r2SCAN meta-GGA predicts that Mg6GaSn2 (space group Immm, No. 71) has an interband ε2 (3 eV) of 25 and an interband ε2 (5 eV) of 4.1.
r2SCAN meta-GGA predicts that TiPdZn (space group P-3m1) has a nearest neighbours (Ti–Pd) of 2.57 Å and a nearest neighbours (Zn–Zn) of 2.68 Å.
r2SCAN meta-GGA predicts that Ti5NbAl6 (space group Immm) has a volume of 16.2 Å³ per atom.
r2SCAN meta-GGA gives BiTh2N2 (space group I4/mmm, No. 139) a bulk modulus of 74 GPa.
HSE06 hybrid DFT gives KMn2PdBr8 (space group P-1, No. 2) a computed least direct gap of 1.36 eV.
r2SCAN meta-GGA predicts that CaScAg4 (space group Cmmm) has a nearest neighbours (Ag–Ag) of 2.91 Å, a nearest neighbours (Sc–Ag) of 2.97 Å and a nearest neighbours (Ca–Ag) of 2.98 Å.
HSE06 hybrid DFT gives W3Te4Se2 (space group P3m1, No. 156) a computed band gap of 0.68 eV.
r2SCAN meta-GGA predicts that Pd3CuZn6 (space group P21/m) has a states at the Fermi level per eV per atom of its element (Pd 4d) of 0.19, a states at the Fermi level per eV per atom of its element (Cu 3d) of 0.088 and a states at the Fermi level per eV per atom of its element (Zn 3d) of 0.007.
r2SCAN meta-GGA gives La2CuAl7 (space group P-4m2, No. 115) a field gradient Vzz (La) of 3.91 ×10²¹ V/m², a field gradient's asymmetry (La) of 0.64, a quadrupole coupling size (La) of 19.5 MHz, a highest NQR line (La) of 3.99 MHz, a field gradient Vzz (Cu) of -2.80 ×10²¹ V/m² and a field gradient's asymmetry (Cu) of 0.00.
r2SCAN meta-GGA predicts that Sc3Al (space group Pm-3m, No. 221) has a plasma frequency of 2.94 eV, a rms Fermi velocity of 3.09 ×10⁵ m/s, a resistivity times mean free path of 19.2 ×10⁻¹⁶ Ω m² and a spin polarisation of current of 16 %.
r2SCAN meta-GGA predicts that MgPd9Ga2 (space group P4/mmm, No. 123) has a permittivity at 633 nm (ε1) of -2.4 and a permittivity at 633 nm (ε2) of 27.
r2SCAN meta-GGA predicts that Rh3Te4 (space group C2/m, No. 12) has a width of hyperbolic range of 0.00 eV and a mean interband ε2 from 800 to 2500 nm of 29.
r²SCAN+rVV10 gives Y2Br2F (space group C2/m, No. 12) a distance to the next valence band of 0.39 eV.
r²SCAN+U+rVV10 predicts that KTi2Br6 (space group C2/m) has a quadrupole coupling size (Ti) of 29.8 MHz and a highest NQR line (Ti) of 6.11 MHz.
r2SCAN meta-GGA predicts that tin-119 Mössbauer spectra of HfTi5Sn3 (space group P63/mcm, No. 193) has an isomer shift against CaSnO3 or SnO2 (Sn) of 1.58 mm/s.
r²SCAN+rVV10 gives Y3SeBr7 (space group P3m1, No. 156) a field gradient Vzz (Y) of 1.67 ×10²¹ V/m², a field gradient's asymmetry (Y) of 0.47, a field gradient Vzz (Se) of 1.11 ×10²¹ V/m² and a field gradient's asymmetry (Se) of 0.00.
r²SCAN+rVV10 predicts that SnNSe (space group P21/c, No. 14) has a nearest neighbours (N–N) of 1.10 Å and a nearest neighbours (Sn–Se) of 2.68 Å.
r²SCAN+rVV10 shifted to the HSE06 gap gives Cs2CdO2 (space group C2/m, No. 12) a refractive index at long wavelengths of 1.87, an electronic permittivity of 3.50, a refractive index at 589 nm of 1.94, a birefringence at long wavelengths of 0.224, a birefringence at 589 nm of 0.274 and a Abbe number of 16.
r2SCAN meta-GGA predicts that Y5Si2As2 (space group Cmce) has a nearest neighbours (Si–Si) of 2.67 Å and a nearest neighbours (Y–As) of 2.93 Å.
HSE06 hybrid DFT gives Na2CeAg2S4 (space group C2/m) a computed least direct gap of 1.82 eV, a computed band gap with spin-orbit coupling of 1.44 eV and a computed least direct gap with spin-orbit coupling of 1.70 eV.
r2SCAN meta-GGA gives NbNiRu (space group Amm2) a unscreened plasma energy of free electrons of 3.55 eV, a least unscreened plasma energy over polarisations of 2.90 eV, a lowest plasmon of 22.74 eV, a sunlight absorbed by an opaque piece of 35 %, a daylight through a 10 nm film of 10 % and a width of hyperbolic range of 0.00 eV.
r²SCAN+rVV10 gives InSn3Bi (space group Pnma) a resistivity times mean free path along worst axis of 18.5 ×10⁻¹⁶ Ω m².
r2SCAN meta-GGA predicts that WPt5 (space group Cmmm, No. 65) has a mean Bader basin volume (W) of 12.3 Å³ and a mean Bader basin volume (Pt) of 15.9 Å³.
r²SCAN + spin-orbit coupling gives Cs3ScBi2 (space group Ibam, No. 72) a r2SCAN gap with the coupling of 0.62 eV.